First-principles data

- α-quartz silica (P3_221), substitutional B on the Si site next to substitutional N on the O site, charge +1, spin 1/2, about C1 symmetry, nucleus: O with 2 Si at 1.60 to 1.64 Å, 2.88 Å from the atom with the most spin: PBEsol on HSE06 geometries ¹⁷O hyperfine coupling (Axx + Ayy + Azz)/3 -2.96 MHz, A_dip(¹⁷O) (A∥ = A_iso + 2A_dip) -1.74 MHz, oxygen-17 quadrupole coupling constant (QCC) -5.62 MHz, local spin population from Voronoi analysis 0.010 electrons
- monoclinic hafnium oxide (P2_1/c), substitutional Y on the Hf site, charge 0, spin 1/2, about C1 symmetry, nucleus: O with 3 Hf at 2.04 to 2.15 Å, 2.69 Å from the atom with the most spin: DD-PBE0 on HSE06 geometries (remark: a lower, rearranged state exists) ¹⁷O hyperfine coupling (Axx + Ayy + Azz)/3 -1.52 MHz, A_dip(¹⁷O) (A∥ = A_iso + 2A_dip) -3.74 MHz, oxygen-17 quadrupole coupling constant (QCC) -0.56 MHz, local spin population from Voronoi analysis 0.019 electrons